First-principles data

A neutral native carbon interstitial (Cᵢ) in C₂SiTi (#156) (36-atom cell, from the pure elements) was studied in MACE-MPA-0 (machine-learned potential), where its defect formation energy equals 1.26 eV.
A neutral tin-site vacancy (V(Sn)) (site 2 of 2) in a sheet of O₄PbSn₃ (32-atom cell, from the pure elements) was studied in PBE+D3(BJ) (remark: doubtful: it includes the strain energy of another functional's geometry), where its defect formation energy equals 2.98 eV.